Calculated properties

monoclinic ordered In0.5Al0.25Ga0.25P0.75As0.25 [Cm], ε_biax = -1% in the (010) plane by GGA-PBEsol (remark: doubtful) => static dielectric constant 13.3
ZnSr$_2$O$_2$Cl$_2$ [C2/m] by r²SCAN => static dielectric constant 11.0
NbIrPb [F-43m] by GGA-PBEsol (remark: doubtful) => static dielectric constant 34.3
Au$_2$K$_3$CsAs$_2$ [Pm] by r²SCAN (remark: doubtful) => static dielectric constant 12.2
CaNaP [F$\bar{4}$3m] by GGA-PBEsol => static dielectric constant 10.2
Al$_2$ZnSiN$_4$ [I$\bar{4}$2m], using the ZnAl$_2$GeN$_4$ cell parameters by GGA-PBEsol => static dielectric constant 9.7
CuGaSTe [I212121], on the lattice of CuAlSTe by r²SCAN (remark: doubtful) => static dielectric constant 12.2
Ba2Nb2O7 [C2/m], +3% uniaxial strain along [010], other dimensions held by GGA-PBEsol => static dielectric constant 8.8